Simulation summary

| crystal | case | method | remark | initial-state Ga 1s binding-energy shift (relative to its element's mean in the defect-free film) [eV] | initial-state Ga 1s binding-energy shift (relative to the same atom without the defect) [eV] |
|---|---|---|---|---|---|
| low-density a-InGaZnO4 model with ρ = 5.24 g·cm⁻³ | Ga atom (bonded to 4 O; 3.98 Å from the defect) at interstitial H (charge -1; as a hydroxyl; nearest metals Zn at 2.4 Å, Zn at 2.4 Å, Ga at 2.7 Å, In at 3.0 Å and Zn at 3.4 Å) | r²SCAN | not checked against measurements; a learned potential made the glass; metals trap two of the electrons, and in HSE06 such forms are almost never as stable as charge +1; includes a lasting rearrangement of the glass; without the cell's charged background, about 0.2 eV higher per unit of positive charge; with the core hole its sign may differ | -0.41 | -0.02 |
| glassy Ga2O3 | Ga atom (bonded to 4 O; 3.91 Å from the defect) at interstitial H (charge -1; as a hydroxyl; nearest metals Ga at 2.0 Å, Ga at 2.5 Å, Ga at 2.5 Å, Ga at 3.1 Å and Ga at 3.7 Å) | r²SCAN | not checked against measurements; a learned potential made the glass; metals trap two of the electrons, and in HSE06 such forms are almost never as stable as charge +1; without the cell's charged background, about 0.2 eV higher per unit of positive charge; with the core hole its sign may differ | -0.07 | -0.13 |